Simulation summary

At the PBEsol level, trigonal intermetallic Cu<sub>5</sub>Au<sub>4</sub>Zn<sub>3</sub> [P321, trigonal] (remark: doubtful: it includes the strain energy of another functional's geometry) shows an energy of mixing from Cu3Zn and Au3Zn in the P-6m2 structure of -5.379 meV/atom.